When InAlPAs (R3m, No. 160) (strained +6.75% in shear between [1-100] and [0001]) is calculated with MACE-MPA-0 (machine-learned potential), the lowest optical phonon at the zone centre (negative if imaginary) is 77.19 cm⁻¹. We ran PBE on Si₅GeP₈ (Pm, No. 6) and found that its lowest optical phonon at the zone centre (negative if imaginary) is -151.7 cm⁻¹. We ran SevenNet-0 (machine-learned potential) on CoCu₂ (Fm-3m, No. 225) and found that its lowest optical phonon at the zone centre (negative if imaginary) is 176.9 cm⁻¹. We ran revPBE+D3(BJ) on barium boride (Pm-3m, No. 221) (+3% (111) biaxial strain, out-of-plane dimension fixed) and found that its lowest optical phonon at the zone centre (negative if imaginary) is 168.4 cm⁻¹. We ran PET-OMat-S (machine-learned potential) on CoPtPdNi (P4mm) and found that its lowest optical phonon at the zone centre (negative if imaginary) is 92.43 cm⁻¹. We ran LDA on a two-dimensional crystal of ScSbSeTe₂ (+1% in-plane biaxial strain) and found that its lowest optical phonon at the zone centre (negative if imaginary) is 54.40 cm⁻¹. We ran PET-MAD-S 1.6 (machine-learned potential) on Cd₂Zn₂Se₂TeS (P3m1, No. 156) and found that its lowest optical phonon at the zone centre (negative if imaginary) is 28.74 cm⁻¹. We ran REBO (force field) on a two-dimensional crystal of molybdenum(IV) sulfide (uniaxially strained by +3% along a shortest lattice vector, transverse dimensions unchanged) and found that its lowest optical phonon at the zone centre (negative if imaginary) is 280.3 cm⁻¹. When BaAl2SnO6 (Imm2) is calculated with rigid-ion Morse (force field), the lowest optical phonon at the zone centre (negative if imaginary) is -91.54 cm⁻¹. We ran rigid-ion Morse (force field) on cuprite dicopper oxide and found that its lowest optical phonon at the zone centre (negative if imaginary) is -32.32 cm⁻¹. We ran MACE-MPA-0 (machine-learned potential) on CaLaTi2O6 (Fm-3m) and found that its lowest optical phonon at the zone centre (negative if imaginary) is -189.9 cm⁻¹. When AuGaBi₂ (P4/mmm, No. 123) is calculated with MACE-MPA-0 (machine-learned potential), the lowest optical phonon at the zone centre (negative if imaginary) is 11.98 cm⁻¹. We ran PBE on InGaO3 (R-3) (+1% biaxial strain in the (0001) plane) and found that its lowest optical phonon at the zone centre (negative if imaginary) is 122.8 cm⁻¹. We ran PBEsol on BaTiO3 (Amm2) (+3% uniaxial strain along [010], other dimensions held) and found that its lowest optical phonon at the zone centre (negative if imaginary) is -44.74 cm⁻¹, its mean electronic relative permittivity is 5.788 and its long-wavelength refractive index (mean over directions) is 2.406. In experiments on unstrained BaTiO3 (P4mm), the electronic permittivity is 5.8 (from n squared). In experiments on unstrained BaTiO3 (orthorhombic, Amm2), the refractive index is 2.395 (at 589 nm, least principal value). When In₂AlSb₃ (P3m1, No. 156) (same cell size and shape as Ga₂AlSb₃) is calculated with PBE, the lowest optical phonon at the zone centre (negative if imaginary) is 13.74 cm⁻¹. We ran PBE on Ga3PAs2 (Imm2) (-1.5% uniaxial strain along [001]) and found that its lowest optical phonon at the zone centre (negative if imaginary) is 77.08 cm⁻¹. When ZrVSiGe (Pmm2) is calculated with PET-OMat-S (machine-learned potential), the lowest optical phonon at the zone centre (negative if imaginary) is 70.95 cm⁻¹. When ZnPb₃O₄ (I4mm, No. 107) is calculated with PBE+D3(BJ), the lowest optical phonon at the zone centre (negative if imaginary) is 60.72 cm⁻¹. We ran r2SCAN on Cd2BeSSe2 (I-4m2) and found that its lowest optical phonon at the zone centre (negative if imaginary) is 45.80 cm⁻¹, its mean electronic relative permittivity is 5.912 and its long-wavelength refractive index (mean over directions) is 2.431. When PbBi2Te4 (I-4m2) is calculated with GFN1-xTB (tight binding), the lowest optical phonon at the zone centre (negative if imaginary) is -93.91 cm⁻¹. When Ti₃Si₃N₈ (P-6, No. 174) is calculated with MACE-MPA-0 (machine-learned potential), the lowest optical phonon at the zone centre (negative if imaginary) is -158.9 cm⁻¹. When silicon(IV) selenide (I-42d, No. 122) is calculated with PET-OMat-S+D3(BJ) (machine-learned potential), the lowest optical phonon at the zone centre (negative if imaginary) is 70.62 cm⁻¹. We ran PBE on CuAlTi₂O₆ (R3, No. 146) (uniaxial strain ∥ [1-100]: -2%) and found that its lowest optical phonon at the zone centre (negative if imaginary) is 73.85 cm⁻¹. When GaBC (P-6m2, No. 187) is calculated with MACE-MPA-0 (machine-learned potential) (remark: doubtful: it relaxed to a cell whose proportions differ from the given one's by over 8%), the lowest optical phonon at the zone centre (negative if imaginary) is -109.0 cm⁻¹. We ran MACE-MPA-0 (machine-learned potential) on anti-rutile dititanium nitride (uniaxial strain ∥ [100]: +3%) and found that its lowest optical phonon at the zone centre (negative if imaginary) is 89.62 cm⁻¹. We ran PET-OMAD-S+D3(BJ) (machine-learned potential) on Al₄TeSeS₂ (P3m1, No. 156) and found that its lowest optical phonon at the zone centre (negative if imaginary) is 30.02 cm⁻¹. When ZnAl (R-3m, No. 166) ((0001) plane strained biaxially by +3%) is calculated with PBE+D3, the lowest optical phonon at the zone centre (negative if imaginary) is 107.7 cm⁻¹. We ran PBEsol on OsRuAl₄ (C2/m, No. 12) and found that its lowest optical phonon at the zone centre (negative if imaginary) is 131.8 cm⁻¹. When zirconium oxide (P4₂/nmc, No. 137) is calculated with MACE-MPA-0 (machine-learned potential), the lowest optical phonon at the zone centre (negative if imaginary) is -35.79 cm⁻¹. When Pb4Nb2O9 (P-3m1) is calculated with SevenNet-l3i5 (machine-learned potential), the lowest optical phonon at the zone centre (negative if imaginary) is -150.4 cm⁻¹. When Cr₄MnFeB₄ (P4/m, No. 83) is calculated with SevenNet-l3i5 (machine-learned potential), the lowest optical phonon at the zone centre (negative if imaginary) is 174.9 cm⁻¹. We ran PBE on antifluorite dimagnesium plumbide (uniaxial strain ∥ [110]: -2%) and found that its lowest optical phonon at the zone centre (negative if imaginary) is 157.6 cm⁻¹.